With linear response in r²SCAN, we obtain for rhombohedral GaGeO2 (space group R3m) an electron-phonon mass enhancement parameter λ of 0.81.
With linear response in r²SCAN, we obtain for monoclinic Rb6KO (rubidium potassium oxide) (space group C2/c) an electron-phonon mass enhancement parameter λ of 0.11.